Computed values

Compound  Space group  Theory  Remark  Total magnetic moment per atom [μ_B/atom]
K₂Y₂B₂TeO₁₀  P2₁/c, no. 14  r2SCAN  -  0.0
Si₂Te  I4/mmm, no. 139  r2SCAN  -  0.0
Y2GeO2  I4/mmm  r2SCAN+rVV10  -  0.0
Pr₃SeS₂  P-3m1, no. 164  r2SCAN+rVV10  4f moments left out  0.0